Simulation summary

We ran DFT-r2SCAN on the (010) surface of SrNb2Se4 in Pmmn and found that its surface energy per unit area is 0.75 J m⁻².

When the (111̄) face of In₇Ga₁₆SbN₂₄ in Pm, No. 6 is calculated with DFT-r2SCAN, the surface energy per unit area is 1.49 J m⁻².

When the (010) face of GaAl₂N₃ in Cmc2₁, No. 36 is calculated with r²SCAN+rVV10, the surface energy per unit area is 2.44 J m⁻².

We ran DFT-r2SCAN on the (21-31) surface of Sr3RhPt2Sn3 in P-62m and found that its surface energy per unit area is 0.86 J m⁻².

We ran DFT-r2SCAN on the (111) face of Mn₈Co₁₃Sb₈ in F4̄3m, No. 216 and found that its surface energy per unit area is 1.64 J m⁻².

When the (100) face of TiTaAl₂ in P4/mmm, No. 123 is calculated with DFT-r2SCAN, the surface energy per unit area is 1.97 J m⁻².

We ran DFT-r2SCAN on the (111̄) face of ZrNi₃Zn₉ in C2/m, No. 12 (treated as non-magnetic) and found that its surface energy per unit area is 1.56 J m⁻².

We ran DFT-r2SCAN on the (202̄1) face of Lu₂PtSi₃ in P6/mmm, No. 191 and found that its surface energy per unit area is 1.31 J m⁻².

When the (001) surface of BaMn2As2 in I4/mmm is calculated with r²SCAN+rVV10, the surface energy per unit area is 0.79 J m⁻².

When the (001) surface of CaYNiGa3 in P-4m2 (no spin) is calculated with DFT-r2SCAN, the surface energy per unit area is 0.49 J m⁻².

When the (311̄) face of CrAl₂C₂ in C2, No. 5 is calculated with DFT-r2SCAN, the surface energy per unit area is 1.58 J m⁻².

We ran r²SCAN+rVV10 on the (01-12) surface of Ba7Bi2O12 in R32 and found that its surface energy per unit area is 0.93 J m⁻².

We ran r²SCAN+rVV10 on the (11-20) surface of Be3TeSe2 in P3m1 and found that its surface energy per unit area is 0.56 J m⁻².

We ran DFT-r2SCAN on the (101̄0) face of MgZn₂O₃ in P6₃mc, No. 186 and found that its surface energy per unit area is 1.24 J m⁻².

When the (021) face of Sc₇Hf₁₂ZrMo₄N₂₄ in C2, No. 5 is calculated with DFT-r2SCAN, the surface energy per unit area is 2.08 J m⁻².

When the (110) face of Sc₂SbS in Pnma, No. 62 is calculated with DFT-r2SCAN, the surface energy per unit area is 0.96 J m⁻².

When the (411) face of Li₁₂O₄ICl₃ in Im3̄m, No. 229 is calculated with DFT-r2SCAN, the surface energy per unit area is 0.53 J m⁻².

When the (010) face of Mg₂In₁₂Sn₁₀PTe₂₃ in Imm2, No. 44 is calculated with r²SCAN+rVV10, the surface energy per unit area is 0.37 J m⁻².

When the (110) face of cubic strontium molybdate(IV) is calculated with DFT-r2SCAN, the surface energy per unit area is 1.43 J m⁻².

When the (100) face of AlV₂O₆F·2H₂O in C2/m, No. 12 is calculated with r²SCAN+rVV10, the surface energy per unit area is 0.55 J m⁻².

We ran DFT-r2SCAN on the (101) face of TbCoSi₃ in I4mm, No. 107 (treated as non-magnetic) and found that its surface energy per unit area is 1.54 J m⁻².

We ran r²SCAN+rVV10 on the (011̄6) face of Ca₇Cd₂Se₃S₆ in P3̄m1, No. 164 and found that its surface energy per unit area is 0.58 J m⁻².

We ran DFT-r2SCAN on the (001) surface of SmRu2Si2 in Pnma and found that its surface energy per unit area is 1.63 J m⁻².

We ran DFT-r2SCAN on the (102) face of Li₃Cd₂Zn₂NbS₈ in P4̄, No. 81 (remark: may be polar) and found that its surface energy per unit area is 0.54 J m⁻².

When the (001) surface of HfNbAl2 in I4/mmm is calculated with DFT-r2SCAN, the surface energy per unit area is 2.34 J m⁻².

When the (101) face of LiSb₃O₈ in P2₁/c, No. 14 is calculated with DFT-r2SCAN, the surface energy per unit area is 1.49 J m⁻².

When the (201̄) face of Cd₁₂As₇Te₂ in C2/m, No. 12 is calculated with DFT-r2SCAN (remark: perhaps lowered by a distortion), the surface energy per unit area is 0.38 J m⁻².

When the (0001) face of HfTiCu in P6₃/mmc, No. 194 is calculated with DFT-r2SCAN, the surface energy per unit area is 1.92 J m⁻².

When the (021) surface of Ba3Nb2O7(O2) in Cm is calculated with DFT-r2SCAN, the surface energy per unit area is 0.60 J m⁻².

When the (001) face of BiAlS₃ in Pm, No. 6 is calculated with r²SCAN+rVV10, the surface energy per unit area is 0.14 J m⁻².

When the (311) surface of Cu3MnS4 in P-43m is calculated with DFT-r2SCAN (remark: may be polar), the surface energy per unit area is 0.55 J m⁻².

When the (0001) face of KZr₂O₂N in P6₃mc, No. 186 is calculated with DFT-PBEsol, the surface energy per unit area is 0.43 J m⁻².